Computed values

AgMn3I8 (C2/m, no. 12) by HSE06 → theoretical spin-resolved band gap (one channel) 3.33 eV
Ca4PdAg3 (Pmm2, no. 25) by r2SCAN → G 18.2 GPa, E-modulus 47.6 GPa, lateral contraction ratio ν 0.31, density 4.73 g/cm^3, bulk modulus −V(∂P/∂V) 41.2 GPa, elastic anisotropy (universal index) 0.42